Calculated properties

Compound	Symmetry	System	Theory	Energy of the lowest unoccupied d state above the CBM (G0W0 from r2SCAN+U) [eV]
SrNi4O8	R-3m, no. 166	start: r²SCAN+U	spin-polarised G0W0@r2SCAN+U	0.00